At the optB88-vdW//rev-vdW-DF2 level, BHOC(CH3)(CHC(CH3)(O))* on Rh(100) (remark: the same calculation in rev-vdW-DF2 missed its lab check; a bond is so stretched that an adsorbate may be little more than its pieces; some starts fell apart, so it may be short-lived) shows a ΔE_form (ref. BH3(g), H2O(g), CH4(g), H2(g)) of 1.65 eV.